Li₃N₂ (Immm, #71) by r2SCAN → reflectivity difference ΔR between polarisations at λ = 532 nm 87 points